Calculations on a (001) slab of S1 Si1 Y2 in I41/amd with r²SCAN yield an E_surf of 0.8 J/m^2.
Calculations on Cl2 Ni3 O10 Se4 in C2/m with r2SCAN+U yield a cell volume per atom of 15 Å3/atom.
Calculations on intermetallic YPdSn in Pnma with r²SCAN yield a heat of formation of -1.0 eV atom⁻¹.
Calculations on Lu3 O7 Sb1 in Cmcm with r²SCAN yield a cell volume per atom of 13 Å3/atom.
Calculations on intermetallic Ca4Cd3Pb in I4/mmm with r²SCAN yield a spectral width of the hyperbolic region of 0.00 eV, a chroma √(a*² + b*²) of 4, a lightness L* of 79, an a* (CIE 1976 L*a*b*) of 4, a CIELAB b* of -1 and a minimum ħω_p over polarizations of 3.74 eV.
Calculations on Pr5Bi4Te in R-3m with rev-vdW-DF2 yield a cell volume per atom of 34 Å3/atom.
With r2SCAN+rVV10, we obtain for Y3AlC in Pm-3m a shear modulus of 71 GPa and a Young's modulus of 166 GPa.
With r2SCAN+rVV10, we obtain for a (213) slab of intermetallic Zr2Zn in I4/mmm an E_surf of 2.0 J/m^2.
Calculations on a (10-10) slab of Ni3Sn-type MoRh3 with r²SCAN yield an E_surf of 2.6 J/m^2.
Calculations on Be2 Se1 Te1 in I-42d with HSE yield a cell volume per atom of 20 Å3/atom.
With r2SCAN+U, we obtain for the rubidium chromium vanadium oxide RbCrV2O7 in P2/c a bulk modulus B of 70 GPa.
With r²SCAN, we obtain for chalcopyrite BeSiAs2 in I-42d a largest principal value of the r2SCAN BTE lattice thermal conductivity tensor at 300 K of 124.28 W/mK.
Calculations on NdAu6Si2 in P4/mmm with r2SCAN, for the best-conducting or the mean polarisation (remark: above a zero of ε1 at 6.25 eV that is too damped to count) yield a lowest plasmon excitation energy (polarization-averaged or polarized along the best-conducting direction) of 12.12 eV.
With PBEsol, harmonic, we obtain for KAu5 in P6/mmm (element: Au) a minimum PBEsol ω_opt at Γ (< 0 if imaginary) of 63 cm⁻¹, an ω_max(Γ) (PBEsol, no NAC) of 176 cm⁻¹, a lowest phonon frequency at cell-doubling q-points (PBEsol, negative if imaginary) of 33 cm⁻¹, a most negative phonon frequency (PBEsol, 0 if no imaginary modes) of 0 cm⁻¹, an upper edge of the PBEsol phonon spectrum of 194 cm⁻¹ and an average phonon wavenumber in GGA-PBEsol of 98 cm⁻¹.
With r²SCAN, we obtain for the scandium titanium oxide ScTiO in P-3m1 a maximum local magnetic moment of 0.28 μ_B, a μ0M of 0.00 T, an abs((N_↑ − N_↓)/(N_↑ + N_↓)) at EF of 0.00 % and an energy advantage of parallel spin alignment over the best alternative arrangement of -7 meV per magnetic atom.
With r²SCAN, we obtain for the lanthanum sulfide La4S3 in Cmmm a ρph(300 K) along the best-conducting direction (r2SCAN, SOC-corrected where applicable) of 32.83 μΩ cm.
Calculations on the hafnium zirconium germanide Hf2Zr3Ge4 in P21/c with r²SCAN yield a bulk modulus B of 134 GPa.
Calculations on InO in I4/mmm with r2SCANh yield a cell volume per atom of 18 Å3/atom.
Calculations on Al1 Cu1 S1 Se1 in I212121 with r²SCAN yield a shear modulus of 35 GPa and a Young's modulus of 90 GPa.
With r²SCAN, we obtain for the cadmium zinc sulfide CdZn2S3 in Imm2 (temperature: 300) a largest principal value of the r2SCAN BTE lattice thermal conductivity tensor at 300 K of 13.91 W/mK, a mean κ_lat at 300 K with no phonon–isotope scattering (r2SCAN phonon BTE) of 13.71 W/mK, a fractional four-phonon contribution to the inverse lifetime of heat-carrying phonons at 300 K from Boltzmann transport theory at the r2SCAN level of 17.5 %, a phonon mean-free-path at a normalised accumulated thermal conductivity of 0.5 at 300 K (Peierls–Boltzmann equation, r²SCAN) of 201.3 nm, a r2SCAN-BTE κl ∥ a at 300 K of 13.91 W/mK and a κ_lat,b (300 K, BTE, r2SCAN) of 11.91 W/mK.
Calculations on the yttrium zirconium nitride YZr3N4 in Cmmm with r²SCAN yield an electrical resistivity at 300 K of 18 μΩ cm.
With r2SCAN, of the electrons alone, at long wavelengths, we obtain for zinc-blende BeS a birefringence magnitude of 0.000 and a RI of 2.221.
Calculations on the barium vanadium oxide BaV3O8 in P21/m with r2SCAN+U yield a calculated Eg^dir of 1.75 eV.
Calculations on a (20-21) slab of intermetallic HfZr2 in P6/mmm with r²SCAN yield an E_vac − EF of 3.2 eV.
Calculations on spinel Lu2MnS4 with r²SCAN yield a calculated Eg^dir of 1.96 eV.
With r2SCAN+rVV10, we obtain for Cd2GeI6 in R-3m a bulk modulus B of 18 GPa.
With r2SCAN+rVV10, we obtain for Ag2 Sb1 Te3 in Immm a net magnetization of 0.0 μ_B/atom.
With r²SCAN, we obtain for TmCuAl in P-62m a ρ of 7.90 g/cm³, an energy relative to the most stable decomposition products of -66 meV atom⁻¹ and a total DOS at the Fermi energy of 0.56 per eV per atom.
Calculations on intermetallic LiRuIn2 in Fm-3m with GGA-PBEsol yield a heat of formation of -0.2 eV atom⁻¹.
Calculations on intermetallic Sc4In3Al in P4/mmm with r2SCAN, from the optical spectrum yield a conduction-electron plasma energy of 3.62 eV.
With GGA-PBEsol, we obtain for N1 Nd1 Ni1 Si1 in P4/nmm a heat of formation of -1.2 eV atom⁻¹.
With r2SCAN+DMFT at 600 K with a fixed double counting, paramagnetic, from the conductivity under 0.5 eV, we obtain for intermetallic Mn3Al4 in Immm a ħω_p (DMFT, σ(ω) integrated from 0 to 0.5 eV) of 3.42 eV.